hexagonal Mn12Dy2P7 [P-6, No. 174] by r²SCAN+rVV10 => density ρ 6.82 g/cc, formation energy with respect to competing phases -13 meV per atom, Fermi-level density of states 0.54 per eV per atom
monoclinic Zr3Tl2Te6 [C2/m, No. 12] by DFT (r2SCAN) => density ρ 6.62 g/cc, formation energy with respect to competing phases 15 meV per atom, atomisation energy per atom 4.05 eV atom⁻¹, Fermi-level density of states 0.47 per eV per atom
cubic AlTcTi2 [Fm-3m, No. 225] by DFT (r2SCAN) => density ρ 5.97 g/cc, formation energy with respect to competing phases 58 meV per atom, atomisation energy per atom 5.32 eV atom⁻¹, Fermi-level density of states 0.35 per eV per atom
Ga8P8PoSe31 [P1] by optB86b-vdW => density ρ 4.30 g/cc, formation energy with respect to competing phases 37 meV per atom
orthorhombic GaCd2CuSe4 [Pmn21, No. 31] by DFT (r2SCAN) => density ρ 5.57 g/cc, formation energy with respect to competing phases 18 meV per atom, atomisation energy per atom 3.03 eV atom⁻¹
tetragonal Nb2Se [P4/nmm, No. 129] by optB86b-vdW => density ρ 7.76 g/cc, formation energy with respect to competing phases 9 meV per atom, Fermi-level density of states 0.65 per eV per atom
tetragonal FeCuSe2 [P-42m, No. 111] by DFT (r2SCAN) => density ρ 5.53 g/cc, formation energy with respect to competing phases 25 meV per atom, atomisation energy per atom 3.77 eV atom⁻¹ [measured: FeCuSe2 (eskebornite, Pm-3m): density = 5.44 g/cm³ (calculated from X-ray cell)]
zinc-blende NaCl by DFT (r2SCAN) => density ρ 1.65 g/cc, formation energy with respect to competing phases 113 meV per atom, atomisation energy per atom 3.17 eV atom⁻¹ [measured: NaCl (Fm-3m): cohesive energy = 640 kJ/mol (enthalpy of atomization); NaCl (rock salt, Fm-3m): density = 2.165 g/cm³]
monoclinic Al16Ni7ZnO32 [Cm, No. 8] by r²SCAN+U => density ρ 4.46 g/cc, formation energy with respect to competing phases 51 meV per atom
tetragonal InY5Te4 [I4/m, No. 87] by r²SCAN+rVV10 => density ρ 6.07 g/cc, formation energy with respect to competing phases -4 meV per atom, atomisation energy per atom 4.85 eV atom⁻¹, Fermi-level density of states 0.37 per eV per atom
rhombohedral InSbTe3 [R3m, No. 160] by vdW-DF-cx => density ρ 6.64 g/cc, formation energy with respect to competing phases 4 meV per atom, Fermi-level density of states 0.15 per eV per atom
Hf2TiN3 [P-3m1] by OFR2 => density ρ 11.41 g/cc, Fermi-level density of states 0.34 per eV per atom
monoclinic AgRh24Co23As24 [Pm, No. 6] by DFT (r2SCAN) => density ρ 10.12 g/cc, formation energy with respect to competing phases 136 meV per atom, atomisation energy per atom 4.55 eV atom⁻¹, Fermi-level density of states 0.52 per eV per atom
triclinic Mo2Bi28O47 [P1, No. 1] by r²SCAN+U => density ρ 8.48 g/cc, formation energy with respect to competing phases 28 meV per atom
pyrochlore Hf2Er2O7 by hybrid DFT (HSE06) => density ρ 9.50 g/cc, formation energy with respect to competing phases 62 meV per atom
Ba2PdCu [Pmmn] by DFT (r2SCAN) => density ρ 5.83 g/cc, formation energy with respect to competing phases 36 meV per atom, atomisation energy per atom 3.32 eV atom⁻¹, Fermi-level density of states 0.70 per eV per atom
HfRhGa2 [Cmcm] by DFT (r2SCAN) => density ρ 10.81 g/cc, formation energy with respect to competing phases 34 meV per atom, atomisation energy per atom 5.09 eV atom⁻¹, Fermi-level density of states 0.39 per eV per atom
tetragonal BiLaOS2 [P4/nmm, No. 129] by r²SCAN+D4 => density ρ 6.23 g/cc, formation energy with respect to competing phases -4 meV per atom
orthorhombic Ga2Mg5 [Ibam, No. 72] by DFT (r2SCAN) => density ρ 3.07 g/cc, formation energy with respect to competing phases -10 meV per atom, atomisation energy per atom 2.18 eV atom⁻¹, Fermi-level density of states 0.35 per eV per atom
monoclinic Ta2Ti2C3 [C2/m, No. 12] by DFT (r2SCAN) => density ρ 9.73 g/cc, formation energy with respect to competing phases 21 meV per atom, atomisation energy per atom 7.75 eV atom⁻¹, Fermi-level density of states 0.29 per eV per atom
hexagonal AlInO3 [P63/mmc, No. 194] by DFT (r2SCAN) => density ρ 5.80 g/cc, formation energy with respect to competing phases 32 meV per atom, atomisation energy per atom 5.45 eV atom⁻¹
monoclinic Ni3K2F8 [C2/m, No. 12] by r²SCAN+U => density ρ 3.50 g/cc, formation energy with respect to competing phases 59 meV per atom
monoclinic TaON [C2/m, No. 12] by DFT (r2SCAN) => density ρ 8.68 g/cc, formation energy with respect to competing phases 42 meV per atom, atomisation energy per atom 7.33 eV atom⁻¹
monoclinic ZnPt4Pd3 [C2/m, No. 12] by DFT (r2SCAN) => density ρ 16.22 g/cc, formation energy with respect to competing phases 19 meV per atom, atomisation energy per atom 4.76 eV atom⁻¹, Fermi-level density of states 1.19 per eV per atom